Simulation summary

Crystal  Space group  Case  Method  Remark  Substitution energy [eV]
tetragonal Ni2Rh4Ti2B  I4/mmm  vanadium substitutional on Ti, substituted fraction x = 1/8  vdW-DF3-opt1  doubtful: it includes the strain energy of another functional's geometry  1.6
delafossite ScCuO2  R-3m  Mo substituting for Sc, 1 in 7  PBEsol  -  5.8
trigonal GeSi7C7Sn  P3m1  Ga substitutional on Si (GaSi) (site 4 of 7), substituted fraction x = 1/21  LDA  doubtful: it includes the strain energy of another functional's geometry  -0.6
tetragonal Ir5Mg2B2As  P4/mbm  Ga substitutional on B (GaB), substituted fraction x = 1/12  r²SCAN+SOC  doubtful: it includes the strain energy of another functional's geometry  1.5
monoclinic Ga3Ni2Ca3  P2_1/m  Sc substitutional on Ca (ScCa) (9-fold site), substituted fraction x = 1/12  PBEsol  -  -0.2
rhombohedral In4Te2SeS  R3m  Si substitutional on In (SiIn) (site 1 of 4), substituted fraction x = 1/16  PBEsol+D3(BJ)  doubtful: it includes the strain energy of another functional's geometry  1.3
trigonal TiHfP  P31m  Mn substitutional on Hf (MnHf), substituted fraction x = 1/9  SevenNet-0 (machine-learned potential)  -  1.7
cubic ordered Mg0.75Cd0.25Se  P-43m  P substitutional on Se (PSe), substituted fraction x = 1/16  LDA  doubtful: it includes the strain energy of another functional's geometry  2.8
rhombohedral InZnPS  R3m  Ag substitutional on Zn (AgZn), substituted fraction x = 1/7  HSE06  doubtful: it includes the strain energy of another functional's geometry  2.0
Cu3Si  C2/m  In substituting for Si, 1 in 8  HSE06  -  0.1
MgCu2SiSTe3  Cm  Bi substituting for Te (site 1 of 2), 1 in 12  r2SCAN  -  1.7
tetragonal ZnNi2V  P4/mmm  Hg substitutional on Zn (Hg_Zn), substituted fraction x = 1/8  HSE06  doubtful: it includes the strain energy of another functional's geometry  1.3
rhombohedral Ti2ScLiO6  R3  Bi substitutional on Ti (BiTi) (6-fold site), substituted fraction x = 1/8  PBEsol  -  7.3
monoclinic BiAt  C2/m  As substitutional on Bi (AsBi) (3-fold site), substituted fraction x = 1/12  rVV10  -  0.1
Ba2Sr2Ca3  R-3m  La substituting for Ca (next to 3 Ba, 1 Ca and 4 Sr), 1 in 12  PET-OMat-S (machine-learned potential)  -  0.4
layered NbLiO2  -  Pt substitutional on Nb (PtNb), substituted fraction x = 1/8  r2SCAN  -  6.7